Computed values

[PBEsol+U] ordered Mg0.5Zn0.5Te (space group P3m1): calculated VBM–CBM gap = 1.34 eV
[PBE+D3(BJ)] Pt3ZrSe5Te3 (space group P3m1), +1% (0001) biaxial strain: V/N = 23.0 Å^3/atom
[WC] WMoN2 (space group P3m1): enthalpy of formation = -0.46 eV/atom
[PBE] HfLi2N2 (space group P-3m1): ρ_calc = 7.253 g/cm³, average nearest-neighbor distance = 2.112 Å, cell length a = 3.264 Å, c-axis lattice parameter = 5.468 Å, mean bond length between the Hf site and its 6 nearest neighbours = 2.240 Å [experimental value: a = 3.253, c = 5.457 Å (hexagonal)]
[PBEsol] ScInN2 (space group R-3m): static dielectric constant = 42.6
[MACE-MPA-0 (machine-learned potential)] BAl2N3 (space group P3m1): enthalpy of formation = -1.07 eV/atom
[PBE] CaMgF4 (space group Cmmm), +1.2% uniaxial strain along [100]: longest Ca bond length in the first coordination shell = 2.285 Å, mean lateral strain ε_lat = -0.284 %
[PBE] AuCd4 (space group Ccce): ρ_calc = 9.056 g/cm³, average nearest-neighbor distance = 2.846 Å, cell length a = 5.936 Å, unit-cell parameter b = 12.75 Å, c-axis lattice parameter = 6.268 Å, mean bond length between the Cd site and its 4 nearest neighbours = 2.936 Å
[r2SCAN] Ga3AsP2O12 (space group C2), +1.6% (001) biaxial strain: strain energy Es = 0.883 meV per atom, average in-plane stress (σxx + σyy)/2 (tensile > 0) = 1.056 GPa
[rSCAN] NiSi2 (space group Fm-3m) (remark: without LO-TO splitting): top zone-centre optical mode = 330 cm-1
[PET-OMAD-S (machine-learned potential)] NbSi2C2Sn (space group Imm2), at 3 GPa: V/N = 14.3 Å^3/atom
[MACE-MPA-0 (machine-learned potential)] Bi2Sb (space group C2/m): minimum optical phonon frequency ω_min at the Γ point (imaginary modes negative) = 36.86 cm-1
[PET-MAD-S 1.6 (machine-learned potential)] ordered In0.5Al0.5BN2 (space group R3m) (remark: without LO-TO splitting): top zone-centre optical mode = 1221 cm-1
[PBEsol] NiRuGe2 (space group P2_1), -0.8% (010) biaxial strain: strain energy Es = 1.553 meV per atom, average in-plane stress (σxx + σyy)/2 (tensile > 0) = -2.266 GPa
[PBE] Zr2CN (space group P4/mmm), 22% unlike-species pairs, P4/mmm ordering: V/N = 12.6 Å^3/atom
[PBE] ordered In0.625Al0.375N (space group P3m1), -0.8% (0001) biaxial strain: strain along the (0001) plane normal = 0.475 %
[PBE] PtNbS4 (space group P2/m), under an applied pressure of 2 GPa: near-Fermi-level density of states (DOS, window half-width ≈ 0.2 eV) = 0.626 states/eV per atom
[PBEsol] SiC (space group C2/c) (remark: doubtful: the cells may differ in a second way, such as a distortion that only some of them made, so their differences needn't come from the stated change): enthalpy of formation = 0.51 eV/atom [experimental value: SiC (3C, F-43m): formation enthalpy = -62.7 kJ/mol (298 K)]
[LDA] CdF2 (space group P-3m1): enthalpy of formation = -2.57 eV/atom [experimental value: CdF2 (Fm-3m): formation enthalpy = -700.4 kJ/mol (298 K, fluorine bomb calorimetry)]
[PBEsol] ordered Sn1.5Ge1.5N4 (space group Pm), +3% biaxial strain in (001), no Poisson relaxation: strain energy Es = 19.02 meV per atom, average in-plane stress (σxx + σyy)/2 (tensile > 0) = 7.168 GPa
[PET-MAD-S 1.6 (machine-learned potential)] cubic AlPt3: incompressibility = 213 GPa
[r2SCAN] ordered In0.4Ga0.4Al0.2Sb (space group R3m), +1.5% (0001) biaxial strain: strain energy Es = 4.561 meV per atom, average in-plane stress (σxx + σyy)/2 (tensile > 0) = 1.492 GPa
[PBE] ordered AgGa0.5Al0.5O2 (space group P-3m1): static dielectric constant = 11.1
[PBE] AlBi3O6 (space group Cm): V/N = 15.0 Å^3/atom
[r2SCAN] ordered Ge0.5Si0.5O2 (space group P321): electron effective mass m* = 0.57 m₀
[PET-MAD-S 1.6+D3(BJ) (machine-learned potential)] SnPbPAs (space group R3m) (remark: without LO-TO splitting): top zone-centre optical mode = 370 cm-1
[PBEsol] Co3Zr3Ge2Si (space group P-6): V/N = 14.8 Å^3/atom
[SevenNet-l3i5 (machine-learned potential)] Li2NaF3 (space group I4/mmm), +1% [001] uniaxial strain: V/N = 10.3 Å^3/atom
[PBEsol] Sb6C5O5 (space group Cm): cell length a = 14.04 Å, unit-cell parameter b = 3.461 Å, c-axis lattice parameter = 10.15 Å, ρ_calc = 6.369 g/cm³, average nearest-neighbor distance = 1.996 Å, conventional unit-cell parameter β = 113.1 deg
[PBEsol] PdK2C2 (space group P-3m1), -2.25% biaxial strain in (10-10), no Poisson relaxation: average nearest-neighbor distance = 2.064 Å, shortest bond length from C to its first coordination sphere = 1.261 Å, longest C bond length in the first coordination shell = 1.261 Å
[optB88-vdW] 1T-HfSe2 (space group P-3m1): shear modulus (VRH average) = 23.97 GPa, Young's modulus (Voigt–Reuss–Hill average) = 59.09 GPa, elastic stiffness coefficient c11 = 126.3 GPa, elastic stiffness coefficient c12 = 26.47 GPa, elastic stiffness coefficient c13 = 10.62 GPa
[rev-vdW-DF2] ordered W0.5Mo0.5Se0.5S0.5Te (space group P3m1), +4.5% (0001) biaxial strain: strain along the (0001) plane normal = -2.065 %